{"formula": "(101)-oriented α-cristobalite SiO₂ with surface concentrations of 2.4 × 10¹⁴ OSi(CH3)3/cm² and 2.4 × 10¹⁴ OH/cm²", "case": "C atom (in C5H2F6O2; bonded to 2 C and O) of reacted hexafluoroacetylacetone (enol) (turned into C6H5F6O2 (with CH3 from the slab, on Si)), coverage 0.61 per nm²", "xc": "r2SCAN+rVV10", "remark": "one of several forms of this termination; other products may be lower", "smallest bonded C–C distance [Å]": 1.34, "longest C–C bond length [Å]": 1.51, "d_C-O [Å]": 1.34, "height relative to the topmost heavy atom of the surface before adsorption [Å]": 1.9}
{"formula": "bare diamond(100), with symmetric dimers (2×1)", "case": "surface C atom (bonded to 4 C; 1.7 Å below the surface's top heavy atom; one of 8 alike)", "xc": "r2SCAN+rVV10", "smallest bonded C–C distance [Å]": 1.51, "longest C–C bond length [Å]": 1.59}
{"formula": "bare MgO(100)", "case": "C atom (bonded to 2 C and N) of intact adsorbed aniline, coverage 0.71 per nm²", "xc": "r2SCAN+rVV10", "smallest bonded C–C distance [Å]": 1.39, "longest C–C bond length [Å]": 1.40, "d_C-N [Å]": 1.40, "height relative to the topmost heavy atom of the surface before adsorption [Å]": 2.8}
{"formula": "clean Al(111) surface", "case": "C atom (in C8H10O2Ru; bonded to 3 C and Ru; one of 2 alike) of the adsorbed product of the step Ru(dmbd)(CO)3 → Ru(dmbd)(CO)2* + CO* (dmbd = 2,3-dimethylbutadiene), coverage 0.91 per nm²", "xc": "r2SCAN+rVV10", "remark": "the product may have lower forms", "smallest bonded C–C distance [Å]": 1.42, "longest C–C bond length [Å]": 1.49, "d_C-Ru [Å]": 2.31, "height relative to the topmost heavy atom of the surface before adsorption [Å]": 3.6}
{"formula": "Si(100)-(2×1), with one H on each dimer atom", "case": "C atom (in C5H9O2; bonded to 2 C and O) of reacted acetylacetone (enol) (turned into C5H9O2 (with H from the slab, on Si)), coverage 0.85 per nm²", "xc": "r2SCAN+rVV10", "remark": "other products may be lower", "smallest bonded C–C distance [Å]": 1.34, "longest C–C bond length [Å]": 1.49, "d_C-O [Å]": 1.36, "height relative to the topmost heavy atom of the surface before adsorption [Å]": 3.2}
{"formula": "clean monoclinic ZrO₂(-111) slab", "case": "C atom (in C4F4; bonded to 2 C, and to Zr of the surface) of reacted hexafluorobutadiene (split into C4F4 (on O and Zr) and 2 × F (on Zr)), coverage 0.75 per nm²", "xc": "r2SCAN+rVV10", "remark": "other products may be lower", "smallest bonded C–C distance [Å]": 1.33, "longest C–C bond length [Å]": 1.48, "r(C_ads–Zr_surf) [Å]": 2.44, "height relative to the topmost heavy atom of the surface before adsorption [Å]": 0.9}